Task: estimate the r2SCAN+rVV10 result for an isolated slab with 5 metal-atom layers built from bulk P42/nmc HfO2 in the (101) orientation (indexed on a 3.6 × 3.6 × 5.2 Å cell, with 1 NH3 taken up on each face per 45 Å² cell) (remark: not checked against measurements; it may have no barrier to the lower form; only metastable).
Answer: deviation of the cation interplanar spacing d_1,2 from its bulk value (planes indexed from the surface, averaged over the two film surfaces) -0.7 % and deviation of the cation interplanar spacing d_2,3 from its bulk value (planes indexed from the surface, averaged over the two film surfaces) 0.0 %

Task: estimate the r2SCAN+rVV10 result for a substrate-free ZrO2 film 4 cation layers thick, cut parallel to the (001) plane of the monoclinic P21/c crystal (bare) (remark: this method missed its lab check).
Answer: deviation of the cation interplanar spacing d_1,2 from its bulk value (planes indexed from the surface, averaged over the two film surfaces) 2.1 % and deviation of the cation interplanar spacing d_2,3 from its bulk value (planes indexed from the surface, averaged over the two film surfaces) 2.2 %

Task: estimate the r2SCAN+rVV10 result for an isolated slab with 8 metal-atom layers built from bulk P42/nmc Hf0.5Zr0.5O2 in the (112) orientation (indexed on a 3.6 × 3.6 × 5.2 Å cell, Hf and Zr in alternate planes, bare) (remark: this method missed its lab check; the film left that phase as it relaxed, and what it became depends on the search).
Answer: deviation of the cation interplanar spacing d_1,2 from its bulk value (planes indexed from the surface, averaged over the two film surfaces) -28.1 %, deviation of the cation interplanar spacing d_2,3 from its bulk value (planes indexed from the surface, averaged over the two film surfaces) 22.9 %, deviation of the cation interplanar spacing d_3,4 from its bulk value (planes indexed from the surface, averaged over the two film surfaces) -17.8 % and deviation of the cation interplanar spacing d_4,5 from its bulk value (planes indexed from the surface, averaged over the two film surfaces) 17.6 %